According to r2SCAN, the neutral point defect Mn_{Pd} (site 1 of 4) in tetragonal Sc2MnPd9 (#123) (supercell size: 24 atoms) has a mean outward shift of the defect site's first shell of neighbours of -0.025 Å and a largest shift of a host atom of 0.048 Å.

According to PBEsol, the neutral point defect V_{Ag} (next to 9 Ag and 3 Cu) in trigonal Ag8Cu (#162) (supercell size: 27 atoms) (remark: doubtful) has a density of states within about 0.4 eV of the Fermi level of 0.264 states/eV per atom.

According to PBE0, the point defect Al_{In} (site 4 of 6) in monoclinic In2PSb (#6) (sublattice concentration 1/12) has a calculated widest gap near the Fermi level of 1.044 eV and a calculated gap between filled and empty levels of 1.044 eV.

According to HSE06, the point defect Co_{Pd} in cubic Pd2AgZn (#225) (sublattice concentration 1/16) (remark: doubtful: the run may have ended in a false, metastable or unconverged electronic or spin state) has a density of states within about 0.4 eV of the Fermi level of 0.256 states/eV per atom, a spin polarisation near the Fermi level of -13.34 %, a net spin moment of the cell of 2.792 μB and a largest spin moment on one atom of 2.615 μB.

At the PBEsol level, the neutral point defect V_{Sc} in trigonal ScCoZn (#157) (supercell size: 27 atoms) shows a mean outward shift of the defect site's first shell of neighbours of -0.350 Å and a largest shift of a host atom of 2.593 Å.

According to r2SCAN, Au substituting for Al in A15 Nb3Al (Pm-3n) (1 in 8) has a substitution energy of 0.0 eV.

At the SCAN level, the point defect Ga_{Ta} in trigonal TaSi4C5 (#156) (sublattice concentration 1/4) (remark: doubtful: it includes the strain energy of another functional's geometry) shows a substitution energy of -0.3 eV.

According to r2SCAN, the (100) orthorhombic Sc2Co2Zn surface (#71) (9.8 Å slab) has a surface energy of 1.8 J/m².